| compound | symmetry | method | bulk modulus [GPa] |
|---|---|---|---|
| trigonal Ga2HfSe2S2 | P-3m1, trigonal | r2SCAN | 24 |